Relaxed structures from a DFT study of a free-standing (101) film of 4 cation layers cut from polar orthorhombic (Pmn21) HfO2; indexed on a 3.4 × 5.1 × 3.8 Å cell, bare, faces named by its polarization as cut

They can include metastable forms, forms that only their symmetry keeps from distorting, and reference structures, such as a clean host or a free molecule. Many lattices were held, and may come from another functional. Learned potentials proposed many of the starting structures, and made any amorphous part.

A film (8 Hf and 16 O atoms), relaxed in r2SCAN+rVV10:
24
Lattice="5.0933 0 0 0 5.1313 0 0 0 23.9" pbc="T T F"
O 1.049 2.354 7.007
O 3.639 3.103 7.129
Hf 4.573 1.696 8.024
Hf 2.08 3.586 8.175
O 2.999 0.358 8.484
O 0.755 2.439 9.446
O 0.692 4.962 9.402
O 3.36 2.642 9.683
Hf 2.095 1.048 10.33
Hf 4.945 3.67 10.844
O 3.381 4.943 11.257
O 1.411 2.52 11.81
O 0.955 5.111 12.091
O 4.066 2.776 12.524
Hf 2.526 4.051 13.043
Hf 0.278 1.487 13.412
O 3.776 0.26 13.896
O 1.737 2.638 14.338
O 1.41 0.018 14.833
O 4.431 2.374 15.173
Hf 2.981 1.113 15.753
Hf 0.596 3.629 15.984
O 4.173 4.891 16.609
O 1.822 2.359 16.893

A film (8 Hf and 16 O atoms), relaxed in r2SCAN+rVV10:
24
Lattice="5.0933 0 0 0 5.1313 0 0 0 23.8" pbc="T T F"
O 1.571 2.673 6.986
O 4.002 0.334 7.379
Hf 2.759 3.88 7.986
Hf 0.342 1.494 8.161
O 4.45 3.17 8.767
O 1.617 0.029 9.093
O 1.836 2.618 9.522
O 4.562 0.916 10.032
Hf 0.286 4.011 10.462
Hf 2.698 1.215 10.762
O 3.476 4.205 11.185
O 0.991 2.677 11.885
O 1.333 0.092 11.997
O 3.516 1.913 12.479
Hf 2.598 3.781 13.02
Hf 0.198 1.318 13.336
O 4.261 4.646 13.81
O 1.568 2.533 14.308
O 1.506 0.016 14.766
O 4.183 2.224 15.016
Hf 0.167 3.81 15.68
Hf 2.605 1.346 15.861
O 3.914 5.008 16.528
O 1.413 2.616 16.814
